Formula  Symmetry  System  Theory  Remark  Result  experimental value
H2V2O5  C2/m, monoclinic  (100) facet, 11.9 Å slab  DFT-r2SCAN  -  net spin moment 0.22 Bohr magnetons per atom  -
PdRuF6  R-3  (10-10) surface, 5.8 Å film  DFT-PBEsol  -  specific surface energy 0.34 J m-2  -
Zn5TeS2Se2  P1  -  r2SCAN+D4  -  volume 22.2 Å³/atom  -
orthorhombic CaTiO3  Pnma, orthorhombic  point defect Ba_Ca, site fraction 1/8  DFT-r2SCAN  -  lattice parameter a 5.487 Å; unit cell dimension b 7.678 Å; c-axis length 5.428 Å; ⟨d⟩ from the doped site to its 8 NNs 2.693 Å; change in cell volume per atom 2.626 %  -
HfTiMo2N4 (hafnium titanium molybdenum nitride)  C2/m, monoclinic  (010) facet, 7.2 Å slab  HISS  -  calculated electronic band gap 0.00 eV  -
LaAuGe (lanthanum gold germanide)  P-6m2, hexagonal  point defect As_Ge, site fraction 1/12  DFT-r2SCAN  -  lattice parameter a 4.437 Å; c-axis length 4.246 Å; ⟨d⟩ from the doped site to its 3 NNs 2.614 Å; change in cell volume per atom -0.082 %  -
Cu2ZnO4  I41/amd  -  PBEsol+DMFT  not the ground state  maximum long-time d-shell magnetic moment in the paramagnetic phase 1.636 Bohr magnetons; maximum instantaneous local moment of a d shell 1.715 Bohr magnetons  -
Ta5VCN5  P3m1  W substituting for V, 1 in 4  r2SCAN+rVV10+SOC  -  DOS within ~0.4 eV of E_F 0.219 states/eV per atom  -
Pd2AuTe6 (palladium gold telluride)  P-31m, trigonal  neutral point defect Pd_Te, 27-atom supercell, referenced to the pure elements  DFT-PBEsol  -  formation energy 0.40 eV  -
Hf3Zn2  P4/mmm  (110) surface, 9.1 Å film  DFT-r2SCAN  -  specific surface energy 1.90 J m-2  -
stannite-type Cu2ZnGeS4  -  -  WC  -  calculated max. energy gap near E_F 0.603 eV; calculated E_LUMO − E_HOMO 0.603 eV  band gap = 2.25 eV (stannite, 300 K, direct)
SrGeF  R-3m  -  WC  doubtful: it includes the strain energy of another functional's geometry  formation energy -2.34 eV/atom  -
Pt-Cu-Al compound Pt3Cu2Al10  C2/m, monoclinic  -  DFT-PBEsol  doubtful  DOS within ~0.4 eV of E_F 0.359 states/eV per atom  -
Mg2TiIn3S8 (magnesium titanium indium sulfide)  R-3m, rhombohedral  point defect Ca_Mg, site fraction 1/4  WC  -  DOS within ~0.4 eV of E_F 0.278 states/eV per atom; spin polarization around the Fermi energy 69.07 %; total spin moment per cell 1.875 Bohr magnetons; largest local spin magnetic moment μ_spin 0.743 Bohr magnetons  -
Cu-Al compound Cu4Al  -  film with its surfaces parallel to the (110) planes, film thickness ~12 Å, {210}-oriented with respect to the parent cubic axes, Ni in place of the outermost Cu  DFT-r2SCAN  -  DOS within ~0.2 eV of E_F 0.410 states/eV per atom  -
Sr2In4O7N  P1, triclinic  near configuration  rev-vdW-DF2  -  calculated max. energy gap near E_F 0.672 eV; calculated E_LUMO − E_HOMO 0.000 eV  -
KGdPdO3 (potassium gadolinium palladium oxide)  C2/m, monoclinic  (100) facet, 18.8 Å slab  DFT-r2SCAN  -  ionization potential (IP) 3.37 eV  -
Hf2ZrC3  P-1  Sc substituting for Zr, 1 in 4  DFT-r2SCAN  -  lattice parameter a 3.295 Å; unit cell dimension b 5.708 Å; c-axis length 8.716 Å; ⟨d⟩ from the doped site to its 6 NNs 2.354 Å; change in cell volume per atom -0.288 %  -
Ti4SnN2O  P-6m2, hexagonal  (11-20) facet, 6.1 Å slab  DFT (LDA)  -  WF 3.74 eV  -
Na3Sr2CaSb2Bi  Amm2  -  AM05  -  harmonic mean of the directional hole effective masses 0.223 m0  -
Fe-Pd compound FePd3  P63/mmc, hexagonal  neutral point defect B_i, cell size N_atoms = 24  DFT-PBEsol  -  DOS within ~0.4 eV of E_F 0.808 states/eV per atom; spin polarization around the Fermi energy -53.03 %; total spin moment per cell 24.34 Bohr magnetons; largest local spin magnetic moment μ_spin 3.271 Bohr magnetons  -
Hf-Ag compound HfAg  -  film with its surfaces parallel to the (001) planes, ~13 Å thick, outermost Hf replaced by Zr  DFT-r2SCAN  -  calculated electronic band gap 0.00 eV  -
AgIn2Te3I  Cm, monoclinic  (010) facet, 8.9 Å slab  AM05  -  ionization potential (IP) 4.76 eV  -
Pb4Sn4Se3Te5  Cm, monoclinic  neutral point defect V_Pb (site 1 of 3), cell size N_atoms = 32  r2SCAN+rVV10  -  calculated max. energy gap near E_F 0.594 eV; calculated E_LUMO − E_HOMO 0.000 eV  -
AlB6N7  C2, monoclinic  -  DFT-r2SCAN  -  lattice parameter a 8.299 Å; unit cell dimension b 3.733 Å; c-axis length 5.903 Å  -
Ag-Cu compound Ag5Cu3  I4mm, tetragonal  (100) facet, 5.9 Å slab  DFT-HSE06  -  WF 4.16 eV  -
Ca-Ir-Pd-Zn compound Ca2IrPdZn  Imm2, orthorhombic  -  PET-MAD-S 1.6 (machine-learned potential)  -  formation energy -0.61 eV/atom  -
NiGaO3  -  (001) film, about 9 Å thick ({0001} on the underlying hexagonal axes), with Al for the outermost Ga  DFT-r2SCAN  -  largest local spin magnetic moment μ_spin 1.658 Bohr magnetons  -
TiSe  -  (11-20) film, about 8 Å thick  DFT-HSE06  -  calculated electronic band gap 0.00 eV  -
Sc4TiO4Se4  C2/m, monoclinic  (100) facet, 19.7 Å slab  DFT-r2SCAN  -  DOS within ~0.2 eV of E_F 0.086 states/eV per atom  -
Rh2PtAl  I-4m2  Ge substituting for Al, 1 in 8  DFT-PBEsol  -  substitutional energy 1.20 eV  -
Ba2AuP (barium gold phosphide)  R-3m, rhombohedral  (11-20) facet, 13.9 Å slab  HSEsol+SOC  -  ionization potential (IP) 3.49 eV  -